TlYO3 (Ibca) / DFT-r2SCAN (remark: without LO-TO splitting) / highest phonon wavenumber at q = 0 (without LO–TO splitting): 576 cm-1
Pb2TiO3(TeO3) (R3) / DFT-HSE06 (remark: without LO-TO splitting) / highest phonon wavenumber at q = 0 (without LO–TO splitting): 789 cm-1